Computed values

Crystal; Space group; Case; Functional; Electron affinity [eV]
(10-11) KAsF6 surface; R-3; a half layer of K termination above F, from the bulk band edges; hybrid DFT (HSE06); 1.3